Compound  Theory  Remark  Result
film of I4/mmm Mn3Ga(112) on C2/c CaGa4O7(100)  r2SCAN+rVV10  this method failed a lab check: work of separation  work of interfacial separation 1.70 J/m²
Cmcm Fe3Al2Si4(010) on Fm-3m Al(111)  r2SCAN+rVV10  -  work of interfacial separation 2.34 J/m²; shortest interatomic distance across the interface 2.36 Å; contact potential -0.0630 eV
film of P3121 B2O3(01-11) on P212121 GeF2(011)  r2SCAN+rVV10  -  work of interfacial separation 0.261 J/m²; shortest interatomic distance across the interface 1.40 Å; dipole-induced potential shift at the interface 0.320 eV
I-42d CuBS2(110) on I4/mmm Na2HgO2(110)  r2SCAN+rVV10 with HSE06 band edges  -  VBO (film − the substrate) 1.40 eV; CBO (film − the substrate) 1.34 eV
R-3m Pt3Te4(0001) deposited on P-3c1 Mg4Ta2O9(0001)  r2SCAN+rVV10 with HSE06 band edges  this method failed a lab check: a barrier's change between two metals on one substrate  barrier height ΦBn 4.07 eV; barrier height ΦBp 1.82 eV
film of Pnma BaSi2O5(100) on Pnma GeSe(100)  r2SCAN+rVV10  -  work of interfacial separation 0.380 J/m²; shortest interatomic distance across the interface 3.10 Å; dipole-induced potential shift at the interface -0.936 eV
film of Fm-3m Ag(110) on F-43m CdSe(110), lattice match 2  r2SCAN+rVV10  this method failed a lab check: work of separation  work of interfacial separation 0.954 J/m²
Fm-3m Au(100) deposited on I-42d MgSiAs2(100), lattice match 4  r2SCAN+rVV10 with HSE06 band edges  this method failed a lab check: a barrier's change between two metals on one substrate  barrier height ΦBn 0.877 eV; barrier height ΦBp 0.880 eV
film of R-3m LaSb5O12(10-11) on P63/mmc MoTe2(0001)  r2SCAN+rVV10  -  work of interfacial separation 0.271 J/m²; shortest interatomic distance across the interface 1.92 Å; dipole-induced potential shift at the interface 2.14 eV
film of F-43m ZnS(110) on F-43m BN(100), lattice match 2  r2SCAN+rVV10  -  work of interfacial separation 1.19 J/m²; shortest interatomic distance across the interface 1.81 Å; dipole-induced potential shift at the interface 0.763 eV
film of P-62m Pd2Si(0001) on P63/mmc WS2(0001)  r2SCAN+rVV10  -  shortest interatomic distance across the interface 2.42 Å; dipole-induced potential shift at the interface 0.178 eV
ZrNCl/GaS van der Waals heterostructure  HSE06 with r2SCAN's spin-orbit shift  -  computed energy gap of the bottom layer 3.30 eV; computed energy gap of the top layer 2.88 eV